Computed values

Within r2SCAN+rVV10, In₄Hg₅Cl₄ (space group C2/m) is found to have a plasma frequency of 1.97 eV, a rms Fermi velocity of 5.21 ×10⁵ m/s, a resistivity times mean free path of 72.5 ×10⁻¹⁶ Ω m², a lowest plasma frequency of 1.05 eV, a highest plasma frequency of 2.84 eV and a resistivity times mean free path along best axis of 37.7 ×10⁻¹⁶ Ω m².
Within r2SCAN+U, Cu₃Bi₄BaO₁₂ (space group Im3̄) is found to have an electrons per atom (filled shells, Ba 5p) of 5.9, a band centre from the Fermi level (filled shells, Ba 5p) of -12.06 eV, an electrons per atom (filled shells, Bi 6s) of 1.4, a band centre from the Fermi level (filled shells, Bi 6s) of -9.17 eV, an electrons per atom (filled shells, Bi 6p) of 1.2 and a band centre from the Fermi level (filled shells, Bi 6p) of -5.02 eV.
Cs4RbCuSb2 (space group R-3m) was studied in r2SCAN+rVV10 shifted to the HSE06 gap, where its refractive index at 589 nm (across c) equals 3.31 and its refractive index at 589 nm (along c) equals 4.37.
YBa₂GeTe₅ (space group Cmc2₁) was studied in r2SCAN+rVV10, where its states at the Fermi level per eV per atom of its element (Ba 5d) equals 0.014, its states at the Fermi level per eV per atom of its element (Y 4d) equals 0.040, its states at the Fermi level per eV per atom of its element (Ge 4s) equals 0.13, its states at the Fermi level per eV per atom of its element (Ge 4p) equals 0.045, its states at the Fermi level per eV per atom of its element (Te 5s) equals 0.003 and its states at the Fermi level per eV per atom of its element (Te 5p) equals 0.061.
Within r2SCAN, Pd₆La₅ (space group Cmmm) is found to have a shear modulus of 17.3 GPa, a Young's modulus of 48.1 GPa, a Poisson ratio of 0.39, a density of 8.08 g/cm³, a hydrostatic bulk modulus of 72.8 GPa and a universal anisotropy index of 0.46.
Within r2SCAN+rVV10, Hf₂AsTe₂ (space group R3̄m) is found to have an absorption of a small sphere in water (400 to 700 nm) of 10 μm²/μm³ and an absorption of a small sphere in water (700 to 1350 nm) of 10 μm²/μm³.
SnAu₂Mg (space group Pm) was studied in r2SCAN, where its interband ε2 (0.5 eV) equals 96, its interband ε2 (0.75 eV) equals 81, its interband ε2 (1 eV) equals 53, its interband ε2 (1.25 eV) equals 35, its interband ε2 (1.5 eV) equals 26 and its interband ε2 (2 eV) equals 19.
In₄HgI₂Cl₂ (space group C2/m) was studied in r2SCAN+rVV10 shifted to the HSE06 gap, where its calculated onset above band gap equals 0.68 eV, its onset of direct absorption at 10 per μm equals 1.64 eV, its direct absorption at 589 nm equals 33 per μm and its efficiency of an ideal solar cell 0.5 μm thick by direct absorption equals 1.9 %.
Within r2SCAN, ZnAgCuMg₃Y₃ (space group P6̄) (remark: metallic, and in good metals electrons carry most of the heat) is found to have a bulk over shear modulus of 2.31, a longitudinal sound speed of 4.53 km/s, a transverse sound speed of 2.37 km/s, a mean sound speed of 2.65 km/s, a Debye temperature of 280 K and a minimum lattice thermal conductivity of 0.65 W/(m K).
DyNi12B6 (space group R-3m) was studied in r2SCAN, where its unscreened plasma energy of free electrons equals 3.35 eV, its least unscreened plasma energy over polarisations equals 3.24 eV, its lowest plasmon equals 13.47 eV, its plasmonic quality −ε1/ε2 at 633 nm equals 0.32, its sunlight absorbed by an opaque piece equals 40 % and its daylight through a 10 nm film equals 29 %.
Within HSE06, Zr₂CaF₁₀ (space group C2/c) is found to have a calculated least direct gap of 8.20 eV and a calculated band gap with spin-orbit coupling of 8.19 eV.
Within r2SCAN+rVV10, ZrSnBi (space group P4/nmm) is found to have a calculated band gap of 0.00 eV.
Within HSE06, Cu(H2PO2)2 (space group P21/c) is found to have a sizes of the largest moments within atomic spheres (Cu) of 0.79 μB.
Within HSE06, ZnTlKCl₄ (space group P2₁/m) is found to have a calculated least direct gap of 5.52 eV, a calculated band gap with spin-orbit coupling of 5.12 eV and a calculated least direct gap with spin-orbit coupling of 5.23 eV.
GaPd₅Se (space group P4/mmm) was studied in r2SCAN, where its states at the Fermi level equals 0.54 per eV per atom.
Lu11Y5O24 (space group C2) was studied in r2SCAN shifted to the HSE06 gap, where its onset of direct absorption at 1 per μm equals 5.58 eV, its calculated onset above band gap equals 0.05 eV, its onset of direct absorption at 10 per μm equals 6.58 eV, its direct absorption at 589 nm equals 0.00 per μm and its efficiency of an ideal solar cell 0.5 μm thick by direct absorption equals 0.0 %.